{"compound": "perovskite BaZrO3 with 1 Zr vacancy and 2 O vacancies in 8 formula units", "system": "lowest arrangement found, stress-free, space group Pm, pseudocubic axes a ≤ b ≤ c, single domain at 0 K and fixed strain", "method": "DFT (LDA)", "remark": "not checked against measurements; the cell is polar, so this may be a frozen ferroelectric's response", "a-axis relative permittivity between −1 and +1 MV/cm": 53.0, "P(1 MV/cm) − P(0) along a in the stiffer sense [μC/cm²]": 4.56, "a-axis stored energy density U at 1 MV/cm for the stiffer polarity [J/cm³]": 2.24, "P(1 MV/cm) − P(0) along a in the softer sense [μC/cm²]": 4.64, "energy storage density at 1 MV/cm along the a axis, in the softer sense [J/cm³]": 2.28}